Simulation summary

r2SCAN on HSE06 geometries predicts that Mn incorporated on the Ga sublattice adjacent to In incorporated on the Ga sublattice (MnGa–InGa) in GaN (charge 0, spin 2, about Cs symmetry, nucleus: Ga with 4 N at 1.93 to 1.96 Å, 3.23 Å from the atom with the most spin, mean of 2 alike) has a ⁶⁹Ga quadrupole coupling constant of -6.60 MHz and a net spin within the atom's Voronoi cell of 0.013 electrons.